Computed values

- monoclinic Ba2ZnO3(010) (C2/c), top layer 2 Ba, then 2 O, from the bulk band edges: DFT (r2SCAN) electron affinity χ -0.65 eV
- triclinic BaAg2GeSeS3(1-11) (P1), top layer 2 S, then BaAg2Ge, from the bulk band edges: r²SCAN+rVV10 electron affinity χ 3.97 eV
- layered perovskite Rb2MgF4(100), top layer Rb2MgF4, then Rb2MgF4, from the bulk band edges: DFT (r2SCAN) electron affinity χ -0.26 eV
- rhombohedral SrMoF6(0001) (R-3), top layer 3 F, then Mo, from the bulk band edges: r²SCAN+U electron affinity χ 5.87 eV
- tetragonal Rb2KScF6(001), top layer half a layer of Rb, then F, from the bulk band edges: hybrid DFT (HSE06) electron affinity χ -0.90 eV
- monoclinic Ca2CoIrO6(010) (P21/c), top layer O, then O, pattern: 2 of 2 that end so, from the bulk band edges: hybrid DFT (HSE06) electron affinity χ 5.31 eV
- tetragonal SrCuSF(102) (P4/nmm), top layer CuF, then SrS, from the bulk band edges: hybrid DFT (HSE06) electron affinity χ 1.37 eV
- La3Mn2Sb3O14 (R-3m), (11-20) surface, ending in half a plane of La2Sb2 over 2 O, from the bulk band edges: r²SCAN+U electron affinity χ 2.12 eV
- MgGaVO4 (Imma), (101) surface, ending in half a plane of O over MgV2, from the bulk band edges: hybrid DFT (HSE06) electron affinity χ 3.36 eV
- monoclinic KVP2S7(021) (C2), top layer S, then S and V, from the bulk band edges: hybrid DFT (HSE06) electron affinity χ 4.31 eV
- rhombohedral CaAl2As2O7(0001) (R32), top layer half a layer of Ca, then 3 O, from the bulk band edges: hybrid DFT (HSE06) electron affinity χ 0.54 eV
- triclinic Ge7Si9(1-20) (P1), top layer Ge3Si5, then Ge4Si4, from the bulk band edges: hybrid DFT (HSE06) electron affinity χ 4.15 eV